First-principles data

compound; space group; theory; volume per atom [Å³/atom]
tetragonal BeSe; P4_2/mnm; WC; 17.8